Calculated properties

crystal & case & method & remark & minimum nonbonded O(ads)···Si(surf) distance [Å] & largest-magnitude change in C-O bond length on adsorption (signed) [Å] \\
\hline
CO2 adsorbed on F-terminated Si(100)-(2×1) with one F per dimer atom & molecular adsorbate, areal density 0.85 nm⁻² & r2SCAN+rVV10 & at best metastable, as a reacted form is lower in r2SCAN+rVV10 & 3.09 & 0.007 \\